Computed values

## MnWO3F3 (space group P1)
r2SCAN+U results
calculated min. direct gap: 1.30 eV